First-principles data

formula, symmetry, theory, remark, conduction-band effective mass [m₀]
O3ReZn, No. 148, r²SCAN+rVV10, -, 1.25
Al2ZnSnN4, Pm, DFT (PBEsol), -, 0.17
CGa2S, No. 122, DFT (PBEsol), -, 0.35
Pb3Se2SnTe2, No. 160, DFT (r2SCAN), -, 0.14
N2OSe3, No. 9, rev-vdW-DF2, doubtful, 2.77
Cl4CsInK2, No. 10, DFT (r2SCAN), -, 0.74
Mg2SeTe4Zn3, No. 160, DFT (PBEsol), -, 0.11
TiRuAl2, F-43m, DFT (PBEsol), -, 0.42
hafnium germanate, No. 119, DFT (PBEsol), -, 0.50
Hf2S4Se4TiZr, No. 1, r²SCAN+D3(BJ), doubtful, 0.60
InN3ScY, No. 44, SCAN, -, 0.42
AlGa6Sb7, No. 160, DFT-LDA, doubtful: the gap is so narrow that the bands may be inverted, 0.02